Within r2SCAN+D4, monoclinic ordered In0.5Ga1.5Se2Te (Cm, No. 8) (remark: doubtful: it includes the strain energy of another functional's geometry) is found to have an E_form of -0.56 eV/atom.